intermetallic Ni$_{2}$AuSn$_{4}$ (R-3m), As$_\text{Au}$ defect, 1 of 4 replaced by r2SCAN+SOC => density of electronic states g(E) within roughly 0.4 eV on either side of the Fermi level 0.366 states/eV per atom
Ti$_{3}$Ta$_{3}$C$_{4}$Si$_{2}$ (P-3m1), Va$_\text{Ta}$[0] defect (6-fold site), 48-atom host supercell by r2SCAN-L => density of electronic states g(E) within roughly 0.4 eV on either side of the Fermi level 0.323 states/eV per atom